Mg2CoZn3 (space group R-3m) by r2SCAN meta-GGA => rigidity modulus 58.2 GPa, Young's modulus 141 GPa, Poisson ratio 0.21, density 5.55 g/cm³, hydrostatic bulk modulus 80.0 GPa, universal anisotropy index A^U 0.22
stibnite Sb2S3 by r²SCAN+rVV10 => 5s-projected electron count per Sb site in the occupied bands 1.9, mean energy of the filled antimony 5s states measured from the valence band edge -8.08 eV, 5p-projected electron count per Sb site in the occupied bands 2.4, 3p-projected electron count per S site in the occupied bands 4.6, mean energy of the filled sulfur 3p states measured from the valence band edge -2.64 eV
Ni4VP2 (space group P42/mnm) by r2SCAN meta-GGA => magnetic moment per atom 0.00 μB per atom
WCoO3F2 (space group Cmcm) by r²SCAN+U shifted to the HSE06 gap => refractive index for 589 nm light polarised parallel to the a-axis 1.99, refractive index along the b axis at 589 nm 1.97, refractive index along the c axis at 589 nm 2.05
Sn4Mg4Ca3 (space group Immm) by r2SCAN meta-GGA => elastic stiffness constant C11 86.2 GPa, elastic stiffness constant C12 35.9 GPa, elastic stiffness constant C13 16.4 GPa, elastic stiffness constant C22 69.2 GPa, elastic stiffness constant C23 22.4 GPa, elastic stiffness constant C33 99.5 GPa
MnCm6Si2S14 (space group P3) by r2SCAN meta-GGA => volume per atom 21.7 Å³/atom
Eu4CmO(BO3)3 (space group Cm) by HSE06 hybrid DFT => computed lowest direct bandgap 1.76 eV
pyrargyrite (Ag3SbS3) (space group R3c) by r2SCAN meta-GGA => energy offset between the first and second valence bands 1.11 eV
HfLi2Cs2Te4 (space group C222) by r²SCAN+rVV10 => electron DOS effective mass 1.0 m_0, Nc at 300 K 2.7e+19 cm⁻³, gap to the next-higher conduction band 0.25 eV, hole eff. mass 0.78 m_0, valence band DOS mass 0.76 m_0, effective density of states in the valence band at 300 K 1.7e+19 cm⁻³
Ca3RhCu3 (space group C2/m) by r2SCAN meta-GGA => formation energy per atom -0.16 eV atom⁻¹
SnVTiC (space group P-3m1) by r2SCAN meta-GGA => bulk modulus B0 150 GPa
Sr2Pb2YCu3O8 (space group Pmna) by r²SCAN+U => nearest-neighbour bond length d(Cu–O) 1.87 angstrom, nearest-neighbour bond length d(Pb–O) 2.16 angstrom, nearest-neighbour bond length d(Y–O) 2.39 angstrom, nearest-neighbour bond length d(Sr–O) 2.62 angstrom